Calculated properties

Calculations on an O atom (neighbours Zn at 1.89 Å (which has 3 O), In at 2.04 Å (6 O), In at 2.13 Å (5 O); 3.41 Å from the defect) at an O vacancy holding one H (charge 0; as H on metal; the missing O was bonded to 1 In, 1 Ga and 1 Zn; nearest metals In at 1.9 Å, Zn at 2.0 Å, Ga at 2.3 Å, In at 2.8 Å and In at 3.5 Å) in amorphous InGaZnO4 with LAK on r2SCAN geometries (remark: not checked against measurements; a learned potential made the glass; it may ionize in a larger cell; this form is never the stable one in HSE06) yield an isotropic ¹⁷O hyperfine coupling of -62.2 MHz, a principal ¹⁷O hyperfine value (smallest in size) of -54.2 MHz, a principal ¹⁷O hyperfine value (middle in size) of -54.5 MHz and a principal ¹⁷O hyperfine value (largest in size) of -78.0 MHz.